Computed values

monoclinic BaPdSeS (#11)
functional: DFT (r2SCAN)
formation energy: -1.41 eV per atom

Ni2Se3S (C2/m), sheet, 1 layer
functional: rVV10
ionization potential: 5.20 eV

cubic TiMnFe₄ (#216)
functional: DFT (PBEsol)
lattice constant a: 6.593 Å

rhombohedral InGa₃As₃Sb (#160), neutral Sb vacancy (V_{Sb}), simulation box of 32 atoms
functional: BEEF-vdW
density of states within about 0.4 eV of the Fermi level: 0.141 states/eV per atom

Al5N3O3 (Pmm2), P substituting for O (2-fold site), 1 in 12
functional: r2SCAN+D3(BJ)
substitution energy: 6.12 eV

BaIrP (P213), neutral Xe interstitial, 48-atom cell, from the pure elements
functional: PET-OMat-S (machine-learned potential)
formation energy: 6.75 eV

monoclinic Y₂GaSnGe (#11), neutral Ga vacancy (V_{Ga}), simulation box of 30 atoms
functional: SOGGA
density of states within about 0.4 eV of the Fermi level: 0.545 states/eV per atom

Nb2IrCo3 (P63/mmc), (10-10) surface, 4.1 Å film
functional: HSE12s
remark: doubtful: the cells may be in different spin or electronic states, so their differences needn't come from the stated change
work function: 3.65 eV

1T-vanadium(IV) sulfide, Ga dopant on a vanadium site (Ga_{V}), 1 in every 9 substituted
functional: BEEF-vdW
density of states within about 0.4 eV of the Fermi level: 0.619 states/eV per atom
spin polarisation near the Fermi level: 27.43 %
net spin moment of the cell: 5.468 μB
largest spin moment on one atom: 0.794 μB

ZrTa2N4 (Cmcm), neutral Ta-on-Zr antisite, 42-atom cell, from the pure elements
functional: r2SCAN+SOC
remark: doubtful: it includes the strain energy of another functional's geometry
formation energy: 1.88 eV

tetragonal Ba₂NiO₄(001) surface (#139), 19.3 Å thin film
functional: r2SCAN+rVV10
density of states within about 0.2 eV of the Fermi level: 0.885 states/eV per atom

trigonal RuRh₂(112̄0) surface (#164), 5.3 Å thin film
functional: DFT (PBEsol)
surface energy: 3.07 J/m²

MgZrAu6 (C2/m), neutral Au-on-Zr antisite, 32-atom cell
functional: hybrid DFT (HSE06)
density of states within about 0.4 eV of the Fermi level: 0.303 states/eV per atom

LaIr3Pt2 (P6/mmm), Co substituting for Pt, 1 in 12
functional: DFT (r2SCAN)
density of states within about 0.4 eV of the Fermi level: 0.798 states/eV per atom
spin polarisation near the Fermi level: -6.50 %
net spin moment of the cell: 1.896 μB
largest spin moment on one atom: 1.934 μB

TaIr5 (Cmmm), (010) surface, 5.8 Å film
functional: HSE03
calculated band gap: 0.00 eV

rhombohedral dibismuth triselenide (#167), neutral Bi-on-Se antisite (Bi_{Se}), simulation box of 30 atoms
functional: DFT (PBEsol)
remark: doubtful
net spin moment of the cell: 0.333 μB
largest spin moment on one atom: 0.084 μB

cubic LiTiIrSi (#216)
functional: HISS
calculated widest gap near the Fermi level: 2.174 eV
calculated gap between filled and empty levels: 2.174 eV

orthorhombic Sn₂ZnO₃ (#31)
functional: DFT (PBEsol)
hole mass (harmonic mean over directions): 0.462 m_e
median energy of the optical transitions: 3.142 eV

orthorhombic InGa₄As₄Sb(100) surface (#44), 6.2 Å thin film
functional: N12
electron affinity: 4.32 eV

YZrAs (I4/mmm), neutral Y interstitial, 30-atom cell, from the pure elements
functional: hybrid DFT (HSE06)
remark: doubtful: it includes the strain energy of another functional's geometry
formation energy: 5.02 eV

tetragonal KNaCdSnS₄(100) surface (#82), 10.5 Å thin film
functional: hybrid DFT (HSE06)
electron affinity: 3.73 eV

BaPdSi (P213)
functional: DFT (r2SCAN)
formation energy: -0.81 eV per atom

PdNi4Cu4 (I4/mmm)
functional: MS-B86bl
density of states within about 0.2 eV of the Fermi level: 0.690 states/eV per atom
spin polarisation near the Fermi level: -47.48 %
largest spin moment on one atom: 0.525 μB

tetragonal Y₈AuGe₅ (#82), Ga dopant on a Ge site (Ga_{Ge}) (site 1 of 2), 1 in every 10 substituted
functional: rev-vdW-DF2
remark: doubtful: it includes the strain energy of another functional's geometry
substitution energy: 1.07 eV

Ru3GaAl2 (Cmmm), neutral Ga-on-Al antisite, 24-atom cell, from the pure elements
functional: r2SCAN+SOC
formation energy: 0.76 eV

tetragonal Pd₂Ni (#139)
functional: MEAM (force field)
bulk modulus: 189 GPa

tetragonal Ag₃Cu₂ (#123)
functional: r2SCAN+rVV10
density of states within about 0.4 eV of the Fermi level: 0.272 states/eV per atom

rhombohedral KRuO₃ (#166)
functional: DFT (r2SCAN)
lattice constant a: 5.371 Å
lattice constant c: 17.09 Å
density: 4.392 g/cm³
mean distance to the nearest neighbour: 2.122 Å
mean distance from Ru to its 6 nearest neighbours: 1.945 Å

tetragonal BaZn₆Si₂ (#123)
functional: r2SCAN+D4
density of states within about 0.4 eV of the Fermi level: 0.247 states/eV per atom

CrNbCN (P4/mmm), P substituting for N, 1 in 8
functional: hybrid DFT (HSE06)
remark: doubtful: it includes the strain energy of another functional's geometry
substitution energy: 2.39 eV

tetragonal SrPtAl₂Si (#107)
functional: PET-OMAD-S (machine-learned potential)
formation energy: -0.78 eV per atom

Ti6C5O (C2/m), neutral Ti vacancy (site 1 of 2), 36-atom cell, from the pure elements
functional: DFT (r2SCAN)
formation energy: 6.97 eV